DFT results

TiCo2Al2 (I4/mmm), pressure: 2 GPa; PBEsol; lowest zone-center optical phonon frequency (negative if imaginary): 165.8 cm^-1
Li4Rh4PbSi3 (I4mm); PET-MAD-S 1.6 (machine-learned potential); lowest zone-center optical phonon frequency (negative if imaginary): 76.56 cm^-1
Ti2SiC (P4/mmm), -0.5% uniaxial strain along [100]; LDA; lowest zone-center optical phonon frequency (negative if imaginary): 75.84 cm^-1
CaPdBi2O6 (R3); r2SCAN; lowest zone-center optical phonon frequency (negative if imaginary): 65.81 cm^-1; average ε_∞: 6.755; directionally averaged long-wavelength refractive index: 2.599
RuNiGaMg (Pmmm); PBEsol; lowest zone-center optical phonon frequency (negative if imaginary): 114.3 cm^-1; total EPC strength λ: 0.201; electron MFP at 300 K: 14.53 nm
HgZn5S4Te2 (R3); HSE06; lowest zone-center optical phonon frequency (negative if imaginary): 42.62 cm^-1
CdRhNiIn (F-43m); LDA; lowest zone-center optical phonon frequency (negative if imaginary): 136.0 cm^-1
Ti2Si3C5 (R3m); r2SCAN; lowest zone-center optical phonon frequency (negative if imaginary): 85.62 cm^-1; lattice thermal conductivity (κ_xx + κ_yy + κ_zz)/3 at 300 K: 95.32 W m-1 K-1; κ_L perpendicular to c at 300 K: 127.2 W m-1 K-1; mean κ_lat of the monoisotopic crystal at T = 300 K: 106.0 W m-1 K-1
AgAl6 (C2/m); MACE-MPA-0 (machine-learned potential); lowest zone-center optical phonon frequency (negative if imaginary): 66.57 cm^-1
CuNiIn3 (P3m1); PBEsol; lowest zone-center optical phonon frequency (negative if imaginary): 93.19 cm^-1; basal-plane ρ_e-ph at 300 K: 6.243 μΩ cm; phonon-induced electrical resistivity in the c direction at 300 K: 8.929 μΩ cm; total EPC strength λ: 0.183; electron MFP at 300 K: 23.15 nm
In5AlSb4As2 (P3m1); r2SCAN; lowest zone-center optical phonon frequency (negative if imaginary): 24.77 cm^-1
Ga2Se2S (Cm), -3% biaxial strain in the (100) plane; r2SCAN+D3(BJ); lowest zone-center optical phonon frequency (negative if imaginary): 37.47 cm^-1
Sr4Zn (Pm-3m); PET-OMat-S (machine-learned potential); lowest zone-center optical phonon frequency (negative if imaginary): 32.09 cm^-1
Nb3Co (Fm-3m); MACE-MPA-0 (machine-learned potential); lowest zone-center optical phonon frequency (negative if imaginary): 172.7 cm^-1
TaRhCoZn (I-4m2), pressure: 5 GPa; r2SCAN; lowest zone-center optical phonon frequency (negative if imaginary): 150.6 cm^-1
ordered ZnS0.5Se0.5 (I-42d); r2SCAN; lowest zone-center optical phonon frequency (negative if imaginary): 79.74 cm^-1; lattice thermal conductivity (κ_xx + κ_yy + κ_zz)/3 at 300 K: 17.94 W m-1 K-1; κ_L perpendicular to c at 300 K: 17.48 W m-1 K-1; c-axis phonon thermal conductivity κ_ph at T = 300 K: 18.86 W m-1 K-1; mean κ_lat of the monoisotopic crystal at T = 300 K: 18.94 W m-1 K-1
ScTaO4 (I-4m2); r2SCAN; lowest zone-center optical phonon frequency (negative if imaginary): 107.0 cm^-1; lattice thermal conductivity (κ_xx + κ_yy + κ_zz)/3 at 300 K: 13.47 W m-1 K-1; κ_L perpendicular to c at 300 K: 17.90 W m-1 K-1; mean κ_lat of the monoisotopic crystal at T = 300 K: 13.48 W m-1 K-1
Ba3NF3 (Pm-3m); r2SCAN (remark: doubtful: two programs disagree under PBEsol); lowest zone-center optical phonon frequency (negative if imaginary): -158.4 cm^-1
BaSnF4 (Amm2); PET-MAD-S 1.6 (machine-learned potential); lowest zone-center optical phonon frequency (negative if imaginary): 94.11 cm^-1
ZrGaIn2 (I4/mmm); HSE06; lowest zone-center optical phonon frequency (negative if imaginary): 88.27 cm^-1
Pt2Au (I4/mmm); HSE06; lowest zone-center optical phonon frequency (negative if imaginary): 83.25 cm^-1
cubic BAs (F-43m), ε_[110] = -0.8%, uniaxial; r2SCAN; lowest zone-center optical phonon frequency (negative if imaginary): 699.5 cm^-1
Mg2Sc2Cu (I4/mmm); HSE03; lowest zone-center optical phonon frequency (negative if imaginary): 118.5 cm^-1
Heusler TiCu2Al; LDA; lowest zone-center optical phonon frequency (negative if imaginary): 147.7 cm^-1